r2SCAN, of the electrons alone, at long wavelengths predicts that BaMg2P2 [P-3m1] has a birefringence of 0.049 and a real part of the refractive index of 2.691. r2SCAN, of the electrons alone, at long wavelengths predicts that CdGe2S4 [I-4] has a birefringence of 0.397 and a real part of the refractive index of 2.809. r2SCAN, of the electrons alone, at long wavelengths predicts that BiOI [Pnma] has a birefringence of 0.184 and a real part of the refractive index of 2.650. r2SCAN, of the electrons alone gives Th2N2Te [I4/mmm] a birefringence of 0.218 and a real part of the refractive index of 2.926.